DFT results

According to LDA, KTaO3 (space group Pm-3m) has an elastic constant C33 of 490 GPa, an elastic constant C44 of 101 GPa and an elastic constant C66 of 101 GPa. As measured, it has a C44 of 107.1 GPa.